First-principles data

With r2SCAN meta-GGA, we obtain for Sr3CaGe2O8 (Amm2, #38) a mixing energy relative to Ca2GeO4 and Sr2GeO4 in the I4/mmm structure of 8.716 meV atom⁻¹. Calculations on SrCa3Ge2O8 (Amm2, #38) with HSE06 hybrid DFT yield a mixing energy relative to Ca2GeO4 and Sr2GeO4 in the I4/mmm structure of 9.648 meV atom⁻¹.